| formula | case | method | remark | result |
|---|---|---|---|---|
| CH2CH(CH2)O(a) → CH2CHCH2(a) + O(a) on the Pt(111) facet | - | r2SCAN+rVV10//rev-vdW-DF2 | not checked against measurements | ΔE of reaction with adsorbates at infinite separation -0.41 eV |
| Ga-site-doped GaN (P63mc, [Zr]/([Zr]+[Ga]) = 6.25%, N_Zr = 2.7×10²¹ cm⁻³) | periodic array of neutral dopants, at the undoped r2SCAN lattice, no spin-orbit coupling | HSE06 on r2SCAN geometries | not checked against measurements | theoretical Eg (undoped host) 3.199 eV |
| wurtzite Zn0.67Mg0.33O doped with Sc (8.33% of cation sites), charge-compensated by cation vacancies (4.17% of cation sites) | stress-free, one quasi-random Zn26Mg16Sc4O48 cell | HSE06 | not checked against measurements | unit-cell dimension a 3.305 Å; c-axis lattice constant 5.046 Å |
| amorphous multicomponent oxide with In, Ga and Zn cations in a mole ratio of 3:2:1 | Ga atom (bonded to 4 O; 3.98 Å from the defect) at interstitial H (charge -1; as H on metal; nearest metals Ga at 1.6 Å, Zn at 1.8 Å, Ga at 2.9 Å, Ga at 3.2 Å and In at 3.4 Å) | r²SCAN | such values missed their lab check; a learned potential made the glass; usually not the lowest form at this charge | ⁷¹Ga quadrupole coupling constant (C_Q) 6.2 MHz; quadrupole asymmetry parameter η 0.72 |
| Ti(0001) with its terrace covered by 3.4 Br per nm² | etch step *TiBr3 + *Br → TiBr4(g) (the Ti is an adatom, and takes Br from the terrace), 1.19 nm² cell | transition-state theory on rev-vdW-DF2//r2SCAN+rVV10 | not checked against measurements; its electronic state is in doubt; r2SCAN+rVV10's magnetism here may be an artefact; the products lie above the transition state; the saddle may be that of another motion | log10 of the rate coefficient in s⁻¹ for crossing the activation barrier from an intermediate, 25 °C 6.4; log10 of the rate coefficient in s⁻¹ for crossing the activation barrier from an intermediate, 250 °C 8.9; log10 of the rate coefficient in s⁻¹ for crossing the activation barrier from an intermediate, 600 °C 10.3 |
| amorphous multicomponent oxide with In, Ga and Zn cations in a mole ratio of 2:1:2 | Zn atom (bonded to 4 O; 2.69 Å from the defect) at interstitial H (charge -1; as a hydroxyl; nearest metals Zn at 2.4 Å, In at 2.5 Å, Zn at 2.7 Å, In at 2.9 Å and In at 3.0 Å) | r²SCAN | not checked against measurements; a learned potential made the glass; it may ionize in a larger cell; metals trap two of the electrons, and in HSE06 such forms are almost never as stable as charge +1; without the cell's charged background, about 0.2 eV higher per unit of positive charge; with the core hole its sign may differ | initial-state Zn 1s core-level binding energy shift relative to the Zn average in the defect-free film 0.42 eV; Zn 1s BE shift (initial state only, same atom, defective minus pristine) 0.18 eV |
| gas-phase dissociative electron attachment e⁻ + Fe(dmbd)(CO)3 → Fe(CO)3⁻ + dmbd | dmbd: 2,3-dimethylbutadiene | r2SCAN-D4//ωB97X-D3(BJ) | not checked against measurements; the double hybrid and the other functionals disagree; a ground state's spin is unsure | 0 K thermochemical limit for the reaction 0.86 eV |
| amorphous multicomponent oxide with In, Ga and Zn cations in a mole ratio of 1:3:6 | O atom (neighbours Ga at 1.82 Å (which has 4 O), Zn at 1.91 Å (4 O), In at 2.17 Å (5 O); 2.77 Å from the defect) at interstitial H (charge -1; as H on metal; nearest metals In at 1.8 Å, Zn at 1.9 Å, Zn at 2.5 Å, Zn at 3.0 Å and Zn at 3.0 Å) | LAK on r2SCAN geometries | such values missed their lab check; a learned potential made the glass; usually not the lowest form at this charge | ¹⁷O quadrupolar coupling constant C_Q 4.18 MHz; quadrupole asymmetry parameter η 0.29 |
| polar orthorhombic (Pca21) HfO2 with N on 1.56% of the anion sites and H on 1.56% of the anion sites | stress-free, Hf32O62NH cell, uniform polarization reversal with the polar and spacer layers swapping roles | r2SCAN+rVV10 | another path to the same state is lower | volume per cation at the transition state 35.20 Å³; theoretical Eg (at the transition state) 4.28 eV |
| Si(100)-p(2×2) (clean, buckled dimers) | C atom (bonded to 2 H, N and C; C-N 1.49 Å, C-C 1.52 Å; one of 2 alike) of intact adsorbed Zr(NEtMe)4, coverage 0.42 per nm² | PBEsol ΔSCF on r2SCAN+rVV10 geometries | not checked against measurements; partly dissociated, with a bond stretched by over 18% | shift in C 1s binding energy relative to C bonded to 2 H, N and C in gas-phase Zr(NEtMe)4 (TEMAZ) -0.01 eV |
| glassy As2Se3 | one He atom, at one cell's bottleneck, centred 2.32 Å from the nearest atom of the undisturbed glass, closest contact He to As 2.68 Å | transition-state theory on r2SCAN+rVV10 | not checked against measurements; a learned potential made the glass; uncertain by an order of magnitude or more; a real film may be far more permeable | log10(P in mol/m/s/Pa) for the given cell, dilute-gas regime, 25 °C -20.9; log10(P in mol/m/s/Pa) for the given cell, dilute-gas regime, 200 °C -18.0; log10(P in mol/m/s/Pa) for the given cell, dilute-gas regime, 400 °C -16.6 |
| wurtzite GaN alloyed with Mg and Hf at 16.7% and 16.7% of the cation sites, respectively | (0001) film at -2% biaxial strain, one quasi-random Ga32Mg8Hf8N48 cell, uniform polarization reversal through the layered hexagonal structure | r²SCAN | the same calculation in r2SCAN+rVV10 missed its lab check; real films switch at far lower fields | intrinsic switching field from the maximum slope of the energy path, forward 35.6 MV/cm; intrinsic Ec from the steepest slope of the path (backward) 35.9 MV/cm |